{"compound": "Sc4SiGeTe2", "space_group": "P2/m", "method": "AM05", "formation energy from the elements [eV/atom]": -1.02}